- Cs2AgZn(SCN)5 [Pmn21]: r2SCAN meta-GGA shear modulus 5.7 GPa, Young's modulus 14.7 GPa, Poisson ratio 0.30, density 2.80 g/cm³, hydrostatic bulk modulus 11.7 GPa, universal anisotropy index 0.24
- Zn3MnO4 [Pmn21]: r2SCAN+U shifted to the HSE06 gap calculated onset above band gap 0.06 eV, onset of direct absorption at 10 per μm 3.75 eV, direct absorption at 589 nm 4.2 per μm, efficiency of an ideal solar cell 0.5 μm thick by direct absorption 27.7 %